MoOCl4* dissociation to MoCl4* + O* on O/Mo(321) with an initial coverage of 10.8 O atoms/nm², lateral cell area: 1.11 nm² by optB88-vdW//rev-vdW-DF2 (remark: the same calculation in rev-vdW-DF2 missed its lab check on clean surfaces' barriers; the layer rearranges into a higher form than its reference, and a lower one may exist; the barrier may be far too high, as the top wasn't joined to the reactant; no saddle, as the path falls straight to the products) => E_max(proposed path) − E(gas-phase reactant) -2.71 eV
loss of one Cl atom from adsorbed SiH2Cl2 to the Ru(0001) surface, leaving SiH2Cl* and Cl* by r2SCAN+rVV10//rev-vdW-DF2 (remark: the same calculation in rev-vdW-DF2 missed its lab check; it probably has a faster way to split; no saddle was found on the path; a reactant or product has no intact minimum) => E_max(proposed path) − E(gas-phase reactant) -0.52 eV